First-principles data

amorphous InGaZnO4 generated with a cooling rate of 270 K/ps, Ga atom (bonded to 4 O; 3.47 Å from the defect) at an O vacancy holding two H (charge +2; as one H on metal and a hydroxyl; the missing O was bonded to 2 In and 2 Zn; nearest metals Zn at 1.7 Å, Zn at 1.9 Å, In at 2.9 Å, In at 3.4 Å and Ga at 3.5 Å)
functional: r²SCAN
remark: such values missed their lab check; a learned potential made the glass; includes a lasting rearrangement of the glass
quadrupole coupling C_Q of ⁷¹Ga: -7.5 MHz
field-gradient asymmetry η: 0.60